First-principles data

## Si5C3Ge2 (Imm2), Ga-on-Si substitution (Ga_{Si}) (site 3 of 3), Ga doping level: 10%
PBEsol results
remark: doubtful
density of states within about 0.4 eV of the Fermi energy: 0.118 states/eV per atom

## HfO2, (100)-oriented film, ca. 7 Å thick
BLYP results
calculated band gap E_g: 3.65 eV

## ordered K2AgSb0.5As0.5 (Amm2)
r2SCAN results
remark: doubtful: it includes the strain energy of another functional's geometry
E_form: -0.50 eV per atom

## AgCuAl2 (R3m), (11-20) surface, 7.2 Å film
PBEsol results
density of states within about 0.2 eV of the Fermi energy: 0.334 states/eV per atom

## WSSe, neutral S vacancy in a sheet, 36-atom cell
PBE results
remark: doubtful
ionization potential: 5.68 eV

## beta-Si3N4 (P63/m), neutral N vacancy (site 1 of 2), 42-atom cell
PBE results
total magnetic moment per cell: 0.999 μ_B
largest atomic spin magnetic moment: 0.104 μ_B

## BiSbTe3 (R3m), freestanding sheet, 1-layer-thick film
r2SCAN+rVV10 results
remark: doubtful: it includes the strain energy of another functional's geometry
E_form: -0.14 eV per atom

## Pt6CoPdSi8 (Pm)
PBE results
remark: doubtful: it includes the strain energy of another functional's geometry
E_form: -0.61 eV per atom